DFT results

[r2SCAN+rVV10] amorphous boron silicon oxynitride (B0.53Si0.47O1.017N0.479) (remark: a learned potential made the glass; the cells have voids): average BEC of B = 2.11 e, average BEC of N = -1.95 e, average BEC of O = -1.67 e, average BEC of Si = 3.21 e
[r2SCAN+rVV10] amorphous silicon calcium yttrium oxynitride (Si0.72Ca0.17Y0.11O1.021N0.503) (remark: a learned potential made the glass): average BEC of Ca = 2.38 e, average BEC of N = -2.20 e, average BEC of O = -1.89 e, average BEC of Si = 3.10 e, average BEC of Y = 3.59 e